With WC, we obtain for the CuPt-ordered Ga$_{2}$PAs (11$\bar{2}$0) surface [#160] (thickness t = 8.0 Å) a VBM depth below vacuum of 5.17 eV.
With DFT (LDA), we obtain for the (11-20) surface of SrTiNi2Sb2 [R3m] (6.5 Å film) a VBM depth below vacuum of 3.69 eV.
With optB88-vdW, we obtain for the GaAl$_{2}$P$_{3}$ (010) surface [#9] (thickness t = 5.8 Å) a VBM depth below vacuum of 5.54 eV.
Calculations on a sheet of TiSn$_{2}$S$_{3}$Se$_{3}$ [#146] (N = 2 layers) with DFT-HSE06 (remark: doubtful) yield a VBM depth below vacuum of 6.58 eV.